Calculated properties

Compound  System  Functional  Remark  Surface density of contacts between the film's Zr and the electrode's Ti [per nm²]  Shortest contact distance between film Zr and electrode Ti atoms [Å]  Interatomic distance averaged over Zr(film)···Ti(electrode) contacts [Å]
shorted MIM structure with nitrogen-terminated TiN(111) plates and a (100)-oriented P42/nmc Hf₀.₅Zr₀.₅O₂ dielectric  8 cation planes thick, ordered alloy, clamped to the polar phase's lattice, pseudocubic indices, fourfold axis in the plane along the polar phase's long axis, rock-salt TiN strained to fit the film, abrupt single-domain model, at the narrower of its two interfaces  r2SCAN+rVV10  not checked against measurements; the film didn't stay uniform, so its phase and any polarization are only the starting ones; an electrode reconstructed; the film reconstructed here  11.4  2.91  3.49